Within DFT-r2SCAN, tin-site bismuth (site 1 of 2) in Pd12AgSn3 in P4/mmm (sublattice concentration 1/6) is found to have an electronic DOS in a window of about ±0.4 eV centered on the Fermi energy of 0.624 states/eV per atom.
Ca2Cu2Ga in C2/c was studied in vdW-DF2, where its electronic DOS in a window of about ±0.2 eV centered on the Fermi energy equals 0.615 states/eV per atom.
Within HISS, the (11-20) surface of ZnInAsSe in R3m (12.5 Å film) is found to have a computed direct band gap of 2.047 eV.
BePbSb2 in I-42d was studied in DFT-r2SCAN, where its enthalpy of formation equals 0.05 eV/atom.
Within DFT-HSE06, lithium-site zinc in LiMnO2 in Fddd (sublattice concentration 1/8) is found to have a computed largest eigenvalue gap in the neighborhood of the Fermi level of 2.159 eV, a computed energy separation between the highest filled and lowest empty states of 2.159 eV, a net spin magnetisation per cell of 1 μB and a highest spin moment of any atom of 4.303 μB.
The (11-20) surface of LaPdCuGa in R3m (6.5 Å film) was studied in DFT-r2SCAN, where its surface formation energy equals 1.15 J m⁻².
Within r²SCAN+D3(BJ), a sheet of ErHCl in R-3m (2 layers) is found to have an energy of cleavage of 0.25 J m⁻².
Scandium-site lead (site 2 of 5) in YSc5InN7 in R3m (sublattice concentration 1/15) was studied in BEEF-vdW (remark: doubtful: it includes the strain energy of another functional's geometry), where its substitution energy equals 7.00 eV.
Within DFT-HSE06, uranium-site hafnium in UIr2Si2 in I4/mmm (sublattice concentration 1/6) is found to have an electronic DOS in a window of about ±0.4 eV centered on the Fermi energy of 0.268 states/eV per atom, a spin polarisation in the vicinity of the Fermi level of -3.75 %, a net spin magnetisation per cell of 2.427 μB and a highest spin moment of any atom of 2.327 μB.
A neutral vacancy on the silver sublattice in Pd6Au2Ag in C2/m (36-atom simulation cell, with respect to the elemental phases) was studied in DFT-r2SCAN, where its E_f equals 1.41 eV.
Mg substituting for Ga (next to 3 As and 1 P) in Ga2AlPAs2 in C2 (1 in 12) was studied in DFT (LDA) (remark: doubtful: it includes the strain energy of another functional's geometry), where its substitution energy equals 0.61 eV.
Indium-site lead in La3RuIn in R3c (sublattice concentration 1/6) was studied in DFT-r2SCAN, where its electronic DOS in a window of about ±0.4 eV centered on the Fermi energy equals 0.702 states/eV per atom.
Ba2SrV2O8 in R-3m was studied in MS0, where its me* equals 2.00 m_0.
A neutral vacancy on the oxygen sublattice in Na2SO3 in P-3 (36-atom simulation cell, with respect to the elemental phases) was studied in DFT-r2SCAN, where its E_f equals 4.03 eV.
monoclinic TbHO2 was studied in DFT-PBEsol, where its volume per atom equals 11.0 Å^3/atom.
Within PET-OMat-S (machine-learned potential), Ca2Ni2Zn in Immm is found to have a K0 of 61 GPa.
The (110) face of Y3Rh2In in P4/mmm (thickness t = 9.5 Å) was studied in rev-vdW-DF2 (remark: doubtful: it includes the strain energy of another functional's geometry), where its surface formation energy equals 1.24 J m⁻².
Within DFT-HSE06, the (010) surface of ZnSnPSb in Cc (4.2 Å film) is found to have an electron affinity (EA) of 4.11 eV.
Within r²SCAN+rVV10, the (100) face of VCr7 in I4/mmm (thickness t = 4.0 Å) is found to have a surface formation energy of 3.73 J m⁻².
Mg substituting for Au in NbAu2 in P6/mmm (1 in 18) was studied in DFT-PBEsol, where its electronic DOS in a window of about ±0.4 eV centered on the Fermi energy equals 0.442 states/eV per atom.
Selenium-site chlorine (4-fold site) in BaScCuSe3 in Cmcm (sublattice concentration 1/18) was studied in DFT-HSE06, where its computed largest eigenvalue gap in the neighborhood of the Fermi level equals 1.567 eV and its computed energy separation between the highest filled and lowest empty states equals 0.000 eV.
Within DFT (LDA), the (100) face of Zr2TiN in Immm (thickness t = 6.6 Å) is found to have a computed band gap Eg of 0.00 eV.
Within HISS, the (100) face of Ca6GaAl in I4/mmm (thickness t = 7.9 Å) (remark: doubtful) is found to have an electronic DOS in a window of about ±0.2 eV centered on the Fermi energy of 0.706 states/eV per atom.
Within DFT-r2SCAN, the (101) face of LaTaO4 in I4_1/a (thickness t = 4.9 Å) is found to have an average nearest-neighbour interatomic distance of 1.923 Å, a height difference between the highest and lowest nuclei in the film of 4.548 Å and a smallest interatomic separation of 1.834 Å.
Silicon-site lithium in Ba3SiO5 in I4/mcm (sublattice concentration 1/4) was studied in DD-RSH-CAM, where its computed largest eigenvalue gap in the neighborhood of the Fermi level equals 2.308 eV, its computed energy separation between the highest filled and lowest empty states equals 0.000 eV, its net spin magnetisation per cell equals 1 μB and its highest spin moment of any atom equals 0.513 μB.
Within DFT-PBEsol, oxygen-site selenium in cubic spinel ZnGa2O4 (sublattice concentration 1/16) is found to have a substitution energy of 4.53 eV.
IrBiSb in P2_1/c was studied in HISS+SOC, where its computed direct band gap equals 0.793 eV.
Within vdW-DF-cx, Sr6Sn2O in P-3m1 (remark: doubtful: it includes the strain energy of another functional's geometry) is found to have an enthalpy of formation of -1.08 eV/atom.
Sc substituting for Ta in Ta3Al2C in P4132 (1 in 12) was studied in DFT-PBEsol, where its computed energy separation between the highest filled and lowest empty states equals 0.000 eV.
Within DFT-HSE06, the (11-20) surface of Au4In2Sb in R-3m (7.2 Å film) is found to have an electronic DOS in a window of about ±0.2 eV centered on the Fermi energy of 0.320 states/eV per atom.
BaIrGe3 in I4mm was studied in r²SCAN+rVV10, where its electronic DOS in a window of about ±0.4 eV centered on the Fermi energy equals 0.372 states/eV per atom.
Lithium-site sodium in Li2Sn2Se3 in P-1 (sublattice concentration 1/10) was studied in DFT-PBEsol, where its a equals 4.279 Å, its length of lattice vector b equals 6.671 Å, its lattice constant c equals 7.011 Å, its mean dopant-site bond length (CN = 6) equals 2.819 Å and its volume change per atom equals 2.986 %.